First-principles data

DFT (r2SCAN) gives Pd7Se2 in P2_1/c a density of states within about 0.4 eV of the Fermi level of 0.546 states/eV per atom.
DFT-PBE gives CuMnSb in I-4m2 (+2% uniaxial strain along [001], other dimensions held) a density of states within about 0.4 eV of the Fermi level of 0.386 states/eV per atom and a largest spin moment on one atom of 3.775 μB. As measured, unstrained CuMnSb (cubic, F-43m) has an ordered moment of 3.9 μB (for Mn, 4.2 K).
DFT (LDA) gives Ni8SiGe7 in Pm (+0.8% biaxial strain in the (001) plane) (remark: doubtful: the average over energy may be far from the value at the Fermi level itself, and can even change the other way) a density of states within about 0.4 eV of the Fermi level of 0.299 states/eV per atom.
DFT (LDA) gives SSe3Ta2 in R3m (remark: doubtful: the average over energy may be far from the value at the Fermi level itself, and can even change the other way) a density of states within about 0.4 eV of the Fermi level of 0.631 states/eV per atom.
DFT (r2SCAN) gives N3Ta2Zr in C2/m a density of states within about 0.4 eV of the Fermi level of 0.375 states/eV per atom.
DFT-PBE gives MoReS8Sn2 in P3m1 (-3% biaxial strain in the (0001) plane, other dimensions held) a density of states within about 0.4 eV of the Fermi level of 0.296 states/eV per atom.
DFT (r2SCAN) gives Si7Ge3Sn4 in R3m (remark: doubtful) a density of states within about 0.4 eV of the Fermi level of 0.091 states/eV per atom.
DFT-PBEsol predicts that Al4C5HfZr in R3m (-1% biaxial strain in the (0001) plane) has a density of states within about 0.4 eV of the Fermi level of 0.168 states/eV per atom, an energy relative to the unstrained cell of 3.640 meV/atom and a mean in-plane stress, positive in tension of -4.996 GPa.
DFT (r2SCAN) predicts that TaNbS5 in P2/m has a density of states within about 0.4 eV of the Fermi level of 0.468 states/eV per atom.
DFT-PBEsol predicts that Nb3ZrO8 in Cmmm (+3.6% biaxial strain in the (010) plane) (remark: doubtful: the average over energy may be far from the value at the Fermi level itself, and can even change the other way) has a density of states within about 0.4 eV of the Fermi level of 0.802 states/eV per atom.
r2SCAN+rVV10 predicts that Ni5Pd2PtSi8 in Pm (-1.5% biaxial strain in the (100) plane) has a density of states within about 0.4 eV of the Fermi level of 0.252 states/eV per atom.
DFT (LDA) predicts that ZrTi6PtSi8 in Pm (+2.25% uniaxial strain along [001]) has a density of states within about 0.4 eV of the Fermi level of 0.536 states/eV per atom.
rVV10 predicts that WCoSi in Pnma (remark: doubtful: the average over energy may be far from the value at the Fermi level itself, and can even change the other way) has a density of states within about 0.4 eV of the Fermi level of 0.723 states/eV per atom.
DFT (r2SCAN) predicts that IrO8Ru2Ta in Imm2 (at 10 GPa) has a density of states within about 0.4 eV of the Fermi level of 0.443 states/eV per atom.
vdW-DF-C09 gives HfO8Ti2W in Pm (+0.5% biaxial strain in the (001) plane) (remark: doubtful) a density of states within about 0.4 eV of the Fermi level of 0.415 states/eV per atom.
DFT-PBEsol predicts that C2GeSi9 in Cm (+3% biaxial strain in the (010) plane) has a density of states within about 0.4 eV of the Fermi level of 0.160 states/eV per atom, an energy relative to the unstrained cell of 20.73 meV/atom and a mean in-plane stress, positive in tension of 6.575 GPa.